Formula, Space group, Method, Remark, Result
W2Co3Si, "P63/mmc, No. 194", r²SCAN, the magnetic order is undecided, largest site-resolved magnetic moment 0.22 μB; net magnetization 0.13 T; modulus of the electron spin polarization P(EF) 18 %; E(lowest non-FM order) − E(FM) 3 meV per magnetic atom
Ni2MoO5, "P-1, No. 2", r2SCAN+U, -, largest site-resolved magnetic moment 1.65 μB; net magnetization 0.00 T; E(lowest non-FM order) − E(FM) -16 meV per magnetic atom
CaRu2O5, P42/mnm, HSE06, -, largest site-resolved magnetic moment 1.12 μB; net magnetization 0.00 T; E(lowest non-FM order) − E(FM) -106 meV per magnetic atom
NiGa2ZrN4, P3m1, r²SCAN, -, largest site-resolved magnetic moment 1.48 μB; net magnetization 0.00 T; modulus of the electron spin polarization P(EF) 100 %; E(lowest non-FM order) − E(FM) -21 meV per magnetic atom
CrRu4Ga2Al, "R-3m, No. 166", r²SCAN, the magnetic order is undecided, largest site-resolved magnetic moment 2.43 μB; net magnetization 0.00 T; modulus of the electron spin polarization P(EF) 0.00 %; E(lowest non-FM order) − E(FM) 0.0 meV per magnetic atom
Na4Fe2RuOsO12, "P-1, No. 2", r2SCAN+U, -, largest site-resolved magnetic moment 3.90 μB; net magnetization 0.43 T; modulus of the electron spin polarization P(EF) 100 %; E(lowest non-FM order) − E(FM) 26 meV per magnetic atom
Sc3Ge, "P21/m, No. 11", r²SCAN, the magnetic order is undecided, largest site-resolved magnetic moment 0.27 μB; net magnetization 0.13 T; modulus of the electron spin polarization P(EF) 24 %
FeScSe3, "I41/amd, No. 141", r2SCAN+rVV10, -, largest site-resolved magnetic moment 3.62 μB; net magnetization 0.00 T; modulus of the electron spin polarization P(EF) 0.00 %; E(lowest non-FM order) − E(FM) -260 meV per magnetic atom
Ba5CAs2, "P21, No. 4", r²SCAN, the magnetic order is undecided, largest site-resolved magnetic moment 0.11 μB; net magnetization 0.03 T
CoInTeO5, "P21, No. 4", r2SCAN+U+rVV10, -, largest site-resolved magnetic moment 2.57 μB; net magnetization 0.00 T; E(lowest non-FM order) − E(FM) -5 meV per magnetic atom
HfMo2O5, C2/m, r²SCAN, the magnetic order is undecided, largest site-resolved magnetic moment 0.43 μB; net magnetization 0.07 T; modulus of the electron spin polarization P(EF) 58 %; E(lowest non-FM order) − E(FM) -2 meV per magnetic atom
Ni3CoO4, "I4/mmm, No. 139", HSE06, -, largest site-resolved magnetic moment 2.59 μB; net magnetization 0.00 T; E(lowest non-FM order) − E(FM) -96 meV per magnetic atom
La2VTe4, Imma, r2SCAN+rVV10, -, largest site-resolved magnetic moment 2.58 μB; net magnetization 0.00 T; E(lowest non-FM order) − E(FM) -5 meV per magnetic atom
Zn5CoMo12Si3O48, "I-4, No. 82", r2SCAN+U, the magnetic order is undecided, largest site-resolved magnetic moment 2.51 μB; net magnetization 0.01 T; E(lowest non-FM order) − E(FM) 0.0 meV per magnetic atom
BeV3N4, "P63mc, No. 186", r²SCAN, the magnetic order is undecided, largest site-resolved magnetic moment 0.44 μB; net magnetization 0.13 T; modulus of the electron spin polarization P(EF) 52 %; E(lowest non-FM order) − E(FM) 0.0 meV per magnetic atom
Bi2CrSbS6, "P21/c, No. 14", r2SCAN+rVV10, -, largest site-resolved magnetic moment 2.71 μB; net magnetization 0.00 T; E(lowest non-FM order) − E(FM) -1 meV per magnetic atom
Ba2CuCoN2, "Cmcm, No. 63", r²SCAN, -, largest site-resolved magnetic moment 1.43 μB; net magnetization 0.00 T; modulus of the electron spin polarization P(EF) 0.00 %; E(lowest non-FM order) − E(FM) -228 meV per magnetic atom
AcFeO3, "Imma, No. 74", r²SCAN, -, largest site-resolved magnetic moment 3.79 μB; net magnetization 0.00 T; E(lowest non-FM order) − E(FM) -335 meV per magnetic atom
Sr2MnN3, "Cmcm, No. 63", r²SCAN, -, largest site-resolved magnetic moment 1.26 μB; net magnetization 0.00 T; E(lowest non-FM order) − E(FM) -86 meV per magnetic atom
LiYVO4, "Cmcm, No. 63", r²SCAN, -, largest site-resolved magnetic moment 0.70 μB; net magnetization 0.00 T; E(lowest non-FM order) − E(FM) -2 meV per magnetic atom
Cu5Co13O24, "C2, No. 5", r2SCAN+U, -, largest site-resolved magnetic moment 2.46 μB; net magnetization 0.00 T; E(lowest non-FM order) − E(FM) -9 meV per magnetic atom
Mn5FeIr2, "P4/mmm, No. 123", r²SCAN, -, largest site-resolved magnetic moment 3.70 μB; net magnetization 0.67 T; modulus of the electron spin polarization P(EF) 35 %; E(lowest non-FM order) − E(FM) -348 meV per magnetic atom
Cr6Ru, Cmmm, r²SCAN, the magnetic order is undecided, largest site-resolved magnetic moment 2.51 μB; net magnetization 0.27 T; modulus of the electron spin polarization P(EF) 63 %
2H-tantalum disulfide, -, r2SCAN+rVV10, the magnetic order is undecided, largest site-resolved magnetic moment 0.30 μB; net magnetization 0.14 T; modulus of the electron spin polarization P(EF) 52 %; E(lowest non-FM order) − E(FM) 2.7 meV per magnetic atom